At the r2SCAN meta-GGA level, Sc3Nb2WC6 (C2/m, monoclinic) shows a shear modulus of elasticity of 189 GPa, a modulus of elasticity of 451 GPa, a Poisson's ratio of 0.20, a crystal density of 6.92 g/cc, a bulk modulus (K) of 247 GPa and an elastic anisotropy index Aᵁ of 0.04.
According to r2SCAN meta-GGA, Sr2PdCu2 (C2/m) has an Im ε_inter at ħω = 0.5 eV of 50, an Im ε_inter at ħω = 0.75 eV of 31, an Im ε_inter at ħω = 1 eV of 23, an Im ε_inter at ħω = 1.25 eV of 17, an Im ε_inter at ħω = 1.5 eV of 13 and an Im ε_inter at ħω = 2 eV of 11.
According to r2SCAN meta-GGA, Ca12Ni6In (Im-3, cubic) has a DOS at the Fermi level of 0.49 per eV per atom.
At the r2SCAN meta-GGA level, Y2Co14B (P42/mnm, tetragonal) shows a mean atoms-in-molecules (AIM) basin volume for Y of 14.6 Å^3, a mean atoms-in-molecules (AIM) basin volume for Co of 12.4 Å^3 and a mean atoms-in-molecules (AIM) basin volume for B of 8.5 Å^3.
At the r2SCAN meta-GGA level, Ra6EuCl2F12 (P-6, hexagonal) shows a volume of 21 Å³/atom.
At the r2SCAN with spin–orbit coupling level, SrVGe3 (P63/mmc) shows a μ_orb of V (spins ∥ [120]) of -0.017 μ_B and a V orbital moment for magnetization along the c axis of -0.013 μ_B.
According to r2SCAN meta-GGA, Ca2Cu4AlGe3 (P-4m2, tetragonal) has a Cu 3d orbital occupancy per atom of 9.7, a DOS-weighted average of E − E_F over occupied Cu 3d states of -3.48 eV, an Al 3p orbital occupancy per atom of 2.5, a DOS-weighted average of E − E_F over occupied Al 3p states of -3.38 eV, a Ge 4s orbital occupancy per atom of 1.6 and a DOS-weighted average of E − E_F over occupied Ge 4s states of -8.76 eV.
At the r2SCAN meta-GGA level, ScAlB4 (Pbam) shows an unsigned quadrupole coupling constant (QCC) of Al of 1.22 MHz and a frequency of the uppermost Al NQR line of 0.358 MHz.